rhombohedral B2K2O6Zr (space group R-3m) was studied in DFT-r2SCAN, where its mass per unit volume equals 3.37 g cm⁻³, its decomposition energy (negative if stable) equals -33 meV atom⁻¹ and its cohesive energy equals 6.19 eV/atom.
Within r²SCAN+rVV10, rhombohedral LiO3RbSn2 (space group R-3c) is found to have a mass per unit volume of 4.65 g cm⁻³, a decomposition energy (negative if stable) of 48 meV atom⁻¹ and a cohesive energy of 4.23 eV/atom.
Within DFT-r2SCAN, tetragonal H5LiPdSr2 (space group P4mm) is found to have a mass per unit volume of 4.38 g cm⁻³, a decomposition energy (negative if stable) of 37 meV atom⁻¹, a cohesive energy of 2.90 eV/atom and a DOS(EF) of 0.07 per eV per atom.
Within DFT-r2SCAN, hexagonal NSc2Tl (space group P63/mmc) is found to have a mass per unit volume of 7.41 g cm⁻³, a decomposition energy (negative if stable) of 31 meV atom⁻¹, a cohesive energy of 5.00 eV/atom and a DOS(EF) of 0.53 per eV per atom.
Within DFT-PBE, antiperovskite CSc3Sn is found to have a mass per unit volume of 4.74 g cm⁻³, a decomposition energy (negative if stable) of -199 meV atom⁻¹, a cohesive energy of 5.47 eV/atom and a DOS(EF) of 0.53 per eV per atom.
orthorhombic AcBaTl2 (space group Amm2) was studied in DFT-r2SCAN, where its mass per unit volume equals 8.25 g cm⁻³, its decomposition energy (negative if stable) equals 45 meV atom⁻¹, its cohesive energy equals 2.91 eV/atom and its DOS(EF) equals 0.75 per eV per atom.
Within DFT-r2SCAN, rhombohedral Br3ClF2Rb2 (space group R3m) is found to have a mass per unit volume of 2.80 g cm⁻³, a decomposition energy (negative if stable) of 53 meV atom⁻¹ and a cohesive energy of 2.52 eV/atom.
Within r²SCAN+rVV10, CsGeBr2Cl (space group Cmc21) is found to have a mass per unit volume of 3.90 g cm⁻³, a decomposition energy (negative if stable) of 28 meV atom⁻¹ and a cohesive energy of 3.16 eV/atom.
monoclinic Cl6Hg2Sn (space group C2/m) was studied in r²SCAN+rVV10, where its mass per unit volume equals 5.08 g cm⁻³, its decomposition energy (negative if stable) equals 35 meV atom⁻¹ and its cohesive energy equals 2.38 eV/atom.
stannite BeCu2S4Sn was studied in DFT-r2SCAN, where its mass per unit volume equals 4.34 g cm⁻³, its decomposition energy (negative if stable) equals 26 meV atom⁻¹ and its cohesive energy equals 3.93 eV/atom.
Within r²SCAN+rVV10, Cs2TlHgBr2Cl4 (space group I4/mmm) is found to have a mass per unit volume of 4.97 g cm⁻³, a decomposition energy (negative if stable) of 26 meV atom⁻¹, a cohesive energy of 2.73 eV/atom and a DOS(EF) of 0.12 per eV per atom.
Within DFT-r2SCAN, orthorhombic AgO4PdRb3 (space group Cmcm) is found to have a mass per unit volume of 5.02 g cm⁻³, a decomposition energy (negative if stable) of -22 meV atom⁻¹ and a cohesive energy of 3.32 eV/atom.